Calculated properties

BaSn2Bi (Cmcm) | r²SCAN+rVV10 | mean atomic volume 34 Å^3/atom
Li2CuIBr2 (Cmc21) | r²SCAN+SOC | valence-band spin splitting 0.00 meV | conduction band spin-splitting energy 0.00 meV